Calculations on C/O co-substituted wurtzite-type Al₀.₆₇Sc₀.₃₃N with anion fractions x_C = 4.17% and x_O = 4.17% (zero stress, single Al₃₂Sc₁₆C₂N₄₄O₂ SQS, monodomain state) with DFT-PBEsol (remark: the same calculation in r2SCAN+rVV10 missed its lab check) yield a piezoelectric constant d33 of 29.0 pm/V, a piezoelectric constant d31 of -10.1 pm/V, a piezoelectric constant d15 of -2.5 pm/V and a piezoelectric constant d33,f of a clamped film (along c) of 15.02 pm/V.
With HSE06 on r2SCAN geometries, we obtain for an O atom (bonded to 1 In and 3 Zn; 3.34 Å from the defect) at an O vacancy holding one H (charge -1; as H on metal; the missing O was bonded to 1 Ga and 2 Zn; nearest metals Zn at 1.6 Å, Zn at 1.7 Å, Zn at 2.1 Å, Zn at 2.2 Å and Zn at 3.3 Å) in amorphous In-Ga-Zn oxide (In:Ga:Zn = 1:1:4) (remark: such values missed their lab check; a learned potential made the glass; it may ionize in a larger cell; metals trap two of the electrons, and in HSE06 such forms are almost never as stable as charge +1; includes a lasting rearrangement of the glass) a quadrupole coupling C_Q of ¹⁷O of 2.52 MHz.
Calculations on the reaction O-H* + SiMe3(NMe2) → O-SiMe3* + HNMe2 (SiMe3(NMe2) = (dimethylamino)trimethylsilane) on Cu₂O(100) with 5.6 bridging OH/nm² (model of native copper oxide) (10 Pa gas pressure, 1.43 nm² cell) with transition-state theory on r2SCAN+rVV10 (remark: not checked against measurements) yield a Arrhenius activation energy of desorption of the gaseous product (250 °C) of 0.60 eV, a log10 of the prefactor of desorption of the gaseous product in s⁻¹ (250 °C) of 16.8 and a log10 of the rate constant of desorption of the gaseous product in s⁻¹ (250 °C) of 11.0.
Calculations on Er-substituted m-phase ZrO₂ (P21/c) with an Er cation fraction of 6.25% and a compensating O-vacancy fraction of 1.56% (epitaxially strained to the (001) plane of the polar phase at 0% biaxial strain, in its own lowest-energy orientation, single Zr₃₀Er₂O₆₃ SQS) with r2SCAN+rVV10 yield an effective coordination number of Er of 6.8, a mean bond length of Er of 2.260 Å, an effective coordination number of Zr of 6.6, a mean bond length of Zr of 2.136 Å, an effective coordination number of O of 3.4 and a mean bond length of O of 2.142 Å.
With HSE06 on r2SCAN geometries, we obtain for the Mg PKA in MgO (Fm3̄m) (6-fold coordinated by O, 184 atoms in the cell, 0 K, knock-on direction ≈3° from [211] and 37° from an outward bond vector, O atom 3.5 Å ahead and 1.1 Å off that line, one run with recoil energy 56.3 eV) (remark: not checked against measurements) an energy stored in the relaxed damage of 9.67 eV.
With r2SCAN ΔSCF, we obtain for the carbon-germanium pair (Cᵢ–Ge(Si)) in Si (charge 0, atom: Ge with 4 Si at 2.41 to 2.50 Å, part of the defect) (remark: such values missed their lab check; one k-point can split like atoms by about 0.3 eV) a core-level Ge 2p binding-energy shift (relative to Ge on Si's site at charge 0) of 0.07 eV, an initial-state part of the Ge 2p shift (relative to Ge on Si's site at charge 0) of 0.09 eV and a final-state (screening) part of the Ge 2p shift (relative to Ge on Si's site at charge 0) of -0.02 eV.
With transition-state theory on r2SCAN+rVV10, we obtain for bis(ethylbenzene)molybdenum adsorbed on a full inhibitor layer of acetylacetone (enol) (bound by Hacac + NH2* → C5H7O2* + NH3; 3.4 per nm²) on a-Si₃N₄ slab terminated by NH₂ (4.3 nm⁻²) and NH (4.3 nm⁻²) (10 Pa gas pressure, 1.16 nm² cell) (remark: not checked against measurements; one patch of a glass that a learned potential made; the slab has a lower form; with estimated vibrations) a log10 of the equilibrium fractional coverage by the intact molecule, ignoring reactions (250 °C) of -7.2.
Calculations on the gas-phase ion-pair formation e⁻ + Ta(NtBu)F3 → Ta(NtBu)F2⁺ + F⁻ + e⁻ with B2GP-PLYP-D3(BJ)//ωB97X-D3(BJ) (remark: not checked against measurements) yield a thermochemical threshold energy at 0 K of 10.89 eV.
Calculations on the gas-phase reaction GeCl4(C2H4) → GeCl4 + C2H4 with CCSD(T)//PBE0-D3(BJ) (remark: not checked against measurements; a ligand is only loosely held) yield a bond dissociation enthalpy at 298 K of 4.8 kJ/mol.
With rev-vdW-DF2, we obtain for the band of the N-H stretch of weakly hydrogen-bonded NH bonded to Al and Si (one mode per cell) at the reacting site after the step N-H* + SiMe3(NMe2) → N-SiMe3* + HNMe2 on NH₂/H-terminated AlN(101̄0) (one NH₂ on each surface Al, one H on each surface N) (0.9 nm² per periodic cell) (remark: not checked against measurements; the product may have lower forms) an infrared intensity (per cell, field normal to the surface) of 1.1 km/mol.
Calculations on the dissociation of CuHCl into CuH and Cl in the gas phase with CCSD(T)//ωB97X-D3(BJ) (remark: not checked against measurements) yield a bond dissociation energy at 0 K of 2.39 eV.
Calculations on one H2 molecule in low-density amorphous SiO₂ network (deepest energy well in a single cell, centered 3.14 Å from the closest atom of the undisturbed matrix, with a closest contact of 2.87 Å between H and O) with rev-vdW-DF2 on r2SCAN+rVV10 geometries (remark: not checked against measurements; the glass is a bond-switching model) yield a solution energy (from the free gas, negative if bound) of -0.11 eV.
Calculations on gaseous Hf(NMe2) with PBE0-D3(BJ) yield a Hf-N distance (centre to ligand) of 1.968 Å, an intrinsic atomic orbital charge on the central Hf of 0.22 e and a Bader charge on the central Hf of 0.55 e.
Calculations on the nitrogen interstitial in 4H-SiC (P6₃mc) (4H polytype, charge state -1) with DFT-r2SCAN (remark: such values missed their lab check) yield an initial-state C 1s binding-energy shift from the perfect crystal (one atom 1.4 Å from the defect's centre) of -0.39 eV, an initial-state C 1s binding-energy shift from the perfect crystal (one atom 2.3 Å from the defect's centre) of -1.11 eV, an initial-state C 1s binding-energy shift from the perfect crystal (one atom 2.6 Å from the defect's centre) of -0.71 eV, an initial-state C 1s binding-energy shift from the perfect crystal (one atom 2.7 Å from the defect's centre) of -0.61 eV, an initial-state C 1s binding-energy shift from the perfect crystal (mean over 2 atoms 2.9 Å from the defect's centre) of -0.42 eV and an initial-state C 1s binding-energy shift from the perfect crystal (one atom 3.2 Å from the defect's centre) of -0.24 eV.
With rev-vdW-DF2, we obtain for the loss of one H atom from adsorbed CH₃CHCH to the Ni/Si-terminated NiSi(111) surface, leaving CH₃CCH* and H* (remark: not checked against measurements) a reaction energy (each species adsorbed separately) of 0.10 eV.
Calculations on outward hydrogen transport at the (110)-oriented molybdenum surface (initial state: most stable subsurface site down to 2.15 Å, final state: most stable surface site, 1.8 H atoms nm⁻²) with rev-vdW-DF2 yield an overall barrier (without zero-point energy) of 0.02 eV, a zero-point correction to the barrier of -0.04 eV and a rate prefactor (300 °C) of 1.1e+13 s⁻¹.